DFT results

formula, space group, case, theory, remark, result
Ta2NbC2Si, I4mm, -, rev-vdW-DF2, -, calculated electronic band gap 0.00 eV
tetragonal ordered Sn0.25Si0.75, "P-4m2, No. 115", under an applied pressure of 2 GPa, PBE0, -, calculated electronic band gap 1.39 eV
BeZnTe2, Pmn21, -, SG4, -, mean high-frequency relative permittivity 8.374; polarization-averaged long-wavelength refractive index 2.894
AgCuAl2, R3m, -, OFR2, -, electronic density of states near the Fermi level (within about 0.2 eV) 0.362 states/eV per atom
Cd5Se3Te2, R3m, -1.5% uniaxial strain along [0001], r2SCAN, -, lowest optical-branch frequency at the BZ center (negative for an imaginary mode) 21.04 1/cm
rhombohedral Mn2Ge3S2Se3, "R3m, No. 160", under an applied pressure of 0.5 GPa, r2SCAN, without LO-TO splitting, highest optical phonon frequency at Γ 255 1/cm
tetragonal Al4Ga3La, "P4/mmm, No. 123", -, r2SCAN, -, crystal density 4.767 g/cm³; avg. NN distance rNN 2.671 Å; unit cell dimension a 4.554 Å; c-axis lattice parameter 7.660 Å; ⟨d⟩ from the La site to its 16 NNs 3.415 Å
NaRhTe2, R-3m, -, PBEsol, -, K0 44 GPa